Simulation summary

* Al3 Au9 Sm2 (C2/c): PBEsol with Hubbard-I f levels computed electronic gap Eg in the Hubbard-I treatment, where it is closed or a 4f state defines it 0.00 eV